When CuAl2 [I4/mmm, #139] (fixed RuAl2 cell) is calculated with vdW-DF-C09, the electronic density of states near the Fermi level (within about 0.2 eV) is 0.386 states/eV per atom and the average vF is 10.55 10⁵ m/s.